{"formula": "HfPdGa", "sg": "P-62m", "xc": "r²SCAN", "per-atom electron population of the occupied Ga(4p) states": 2.4, "centre of gravity of the occupied Ga 4p states with respect to the Fermi energy [eV]": -3.20}
{"formula": "hexagonal TiPdSn", "sg": "P6_3/mmc", "xc": "r²SCAN", "per-atom electron population of the occupied Sn(5p) states": 3.0, "centre of gravity of the occupied Sn 5p states with respect to the Fermi energy [eV]": -3.56}
{"formula": "triclinic TlSnVF6", "sg": "P1", "xc": "r²SCAN+U", "per-atom electron population of the occupied Tl(6s) states": 1.9, "centre of gravity of the occupied Tl 6s states with respect to the top of the valence band [eV]": -3.17, "per-atom electron population of the occupied Tl(6p) states": 0.4, "centre of gravity of the occupied Tl 6p states with respect to the top of the valence band [eV]": -4.66, "per-atom electron population of the occupied Sn(5s) states": 1.7, "centre of gravity of the occupied Sn 5s states with respect to the top of the valence band [eV]": -4.09}
{"formula": "Ba2Ca2Cu3HgO8", "sg": "P4/mmm", "xc": "r²SCAN+U", "per-atom electron population of the occupied O(2p) states": 5.3, "centre of gravity of the occupied O 2p states with respect to the top of the valence band [eV]": -2.71}
{"formula": "tetragonal Hf2Ni9Te", "sg": "P4/mmm", "xc": "r²SCAN", "per-atom electron population of the occupied Hf(5d) states": 3.2, "centre of gravity of the occupied Hf 5d states with respect to the Fermi energy [eV]": -3.35, "per-atom electron population of the occupied Ni(3d) states": 8.9, "centre of gravity of the occupied Ni 3d states with respect to the Fermi energy [eV]": -2.07, "per-atom electron population of the occupied Te(5s) states": 1.7, "centre of gravity of the occupied Te 5s states with respect to the Fermi energy [eV]": -13.54}
{"formula": "monoclinic Ag2TiTe3O12", "sg": "C2/m", "xc": "r²SCAN", "per-atom electron population of the occupied Ag(4d) states": 9.9, "centre of gravity of the occupied Ag 4d states with respect to the top of the valence band [eV]": -1.26, "per-atom electron population of the occupied Ti(3d) states": 1.9, "centre of gravity of the occupied Ti 3d states with respect to the top of the valence band [eV]": -4.05, "per-atom electron population of the occupied Te(5s) states": 0.7, "centre of gravity of the occupied Te 5s states with respect to the top of the valence band [eV]": -10.68}
{"formula": "hexagonal Hf3NiAu2Al3", "sg": "P-62m", "xc": "r²SCAN", "per-atom electron population of the occupied Hf(5d) states": 3.1, "centre of gravity of the occupied Hf 5d states with respect to the Fermi energy [eV]": -2.55, "per-atom electron population of the occupied Ni(3d) states": 8.8, "centre of gravity of the occupied Ni 3d states with respect to the Fermi energy [eV]": -2.59, "per-atom electron population of the occupied Au(5d) states": 9.4, "centre of gravity of the occupied Au 5d states with respect to the Fermi energy [eV]": -5.98}
{"formula": "La5Ir2Au", "sg": "I4/mcm", "xc": "r²SCAN", "per-atom electron population of the occupied La(5d) states": 2.2, "centre of gravity of the occupied La 5d states with respect to the Fermi energy [eV]": -2.06, "per-atom electron population of the occupied La(4f) states": 0.2, "centre of gravity of the occupied La 4f states with respect to the Fermi energy [eV]": -1.91, "per-atom electron population of the occupied Ir(5d) states": 7.9, "centre of gravity of the occupied Ir 5d states with respect to the Fermi energy [eV]": -2.73}